Simulation summary

## GeSi$_3$O$_8$ [C2], neutral V$_\text{Si}$ (site 2 of 2), 24-atom cell, chemical potentials of the pure elements
SevenNet-l3i5 (machine-learned potential) results
defect formation enthalpy ΔH$_f$: 15.23 eV

## TaWMo [P3m1], neutral Mo-on-Ta antisite, 27-atom cell, from the pure elements
PET-OMat-S (machine-learned potential) results
defect formation enthalpy ΔH$_f$: 0.02 eV

## Al$_2$Zr$_5$C$_3$ [C2/m], neutral V$_\text{C}$ (site 2 of 2), 30-atom cell, chemical potentials of the pure elements
r2SCAN+D3(BJ)-ATM results
remark: doubtful: it includes the strain energy of another functional's geometry
defect formation enthalpy ΔH$_f$: 3.41 eV

## Sn$_2$SeS$_3$ [P$\bar{3}$m1], neutral V$_\text{S}$, 36-atom cell, chemical potentials of the pure elements
optB88-vdW results
remark: doubtful: it includes the strain energy of another functional's geometry
defect formation enthalpy ΔH$_f$: 1.79 eV

## ZrHfSe$_2$Te$_2$ [P3m1], neutral V$_\text{Hf}$, 24-atom cell, chemical potentials of the pure elements
r2SCAN+rVV10 results
remark: doubtful: it includes the strain energy of another functional's geometry
defect formation enthalpy ΔH$_f$: 5.19 eV

## Zr$_2$S$_3$Se [P3m1], neutral Se$_\text{S}$ (site 2 of 3), 24-atom cell, chemical potentials of the pure elements
r²SCAN results
remark: doubtful: it includes the strain energy of another functional's geometry
defect formation enthalpy ΔH$_f$: 0.32 eV

## SnGe$_7$ [P3m1], neutral V$_\text{Ge}$ (site 3 of 7), Sn-rich limit, 32-atom supercell
MACE-MPA-0 (machine-learned potential) results
defect formation enthalpy ΔH$_f$: 2.18 eV

## SnPtS2Se2 [P3m1], neutral Se-on-Pt antisite, 24-atom cell, from the pure elements
r2SCAN+D3(BJ) results
defect formation enthalpy ΔH$_f$: 2.14 eV